First-principles data

## V3Mn4Co [Im-3m]
r2SCAN results
shear modulus: 76 GPa
Young's modulus: 190 GPa

## Sc4NbGe3 [I4/mcm]
LDA results
bulk modulus: 113 GPa